First-principles data

1. InGaSe2 in Cm, sheet, 3 layers: GLLB-SC hole conductivity effective mass (directional harmonic mean) 1.987 m_e
2. Cr2ICl2Br3, sheet: DFT-PBEsol calculated band gap 1.38 eV
3. SiO2 in I-4, (110) surface, 6.3 Å film: SevenNet-l3i5 (machine-learned potential) surface energy per unit area 1.61 J m-2; vs measured: SiO2 (phase not stated): mean surface energy = 0.287 J/m²
4. orthorhombic Hf4CN3 in Cmmm, orthorhombic, zirconium at the hafnium position (Zr(Hf)) (next to 2 C and 4 N), doped with 25% zirconium: DFT-r2SCAN DOS within ~0.4 eV of EF 0.253 states/eV per atom
5. (11-20)-oriented trigonal In2AlAsSb2 surface in P3m1, trigonal, 9.0 Å thick layer: PET-MAD-S 1.6+D3(BJ) (machine-learned potential) surface energy per unit area 0.64 J m-2
6. monoclinic Sn4GeSeTe4 in Cm, monoclinic, neutral germanium-on-tellurium antisite defect (Ge(Te)) (site 3 of 4), 30-atom supercell: RPBE cell spin magnetic moment 0.000 μ_B, maximum local spin moment 0.000 μ_B
7. tetragonal SrCaPb2Ti4O12 in I4/mmm, tetragonal: SevenNet-l3i5 (machine-learned potential) highest phonon frequency at q = 0 for the cell used in the calculation 803.8 1/cm
8. trigonal In2CS in P3m1, trigonal, titanium at the indium position (Ti(In)) (4-fold site), ε_biaxial = +1%, strain plane (0001) in the ordered-cell basis, doping level 1/18: DFT-PBE maximum local spin moment 0.628 μ_B
9. trigonal PdPtTe2Se2 in P3m1, trigonal: DFT-PBE DOS within ~0.4 eV of EF 0.384 states/eV per atom
10. monoclinic In6P2As3Sb in Cm, monoclinic: PET-MAD-S 1.6 (machine-learned potential) modulus of rigidity (Hill average) 25.77 GPa, E_VRH 67.10 GPa, highest phonon frequency at q = 0 for the cell used in the calculation 303.3 1/cm, Poisson's ratio (Hill) 0.302, theoretical Vickers hardness (Hv, empirical model) 3.891 GPa, aggregate compressional wave velocity VP 4.128 km/s
11. (100)-oriented orthorhombic TiTaSi4 surface in Pmma, orthorhombic, 3.6 Å thick layer: DFT (LDA) E_vac − EF 4.63 eV
12. trigonal Ti3CN2 in P-3m1, trigonal, hafnium at the titanium position (Hf(Ti)) (next to 3 C and 3 N), 1 of 12 replaced: DFT (LDA) DOS within ~0.4 eV of EF 0.362 states/eV per atom